DFT results

crystal, case, method, Zn-N(ring) coordination bond length [Å], Zn–O(hydroxide) bond distance [Å], shortest Zn–OH2 bond length [Å], longest Zn–O(aqua) distance [Å]
[Zn(CH₂N₅)(OH)(H₂O)₃](aq), "distorted trigonal bipyramidal, singlet, ligand bound by 1 ring N; ligand, in any protonation state: 5-aminotetrazolate", B3LYP-D4/C-PCM with no outer waters, 2.037, 1.910, 2.111, 2.258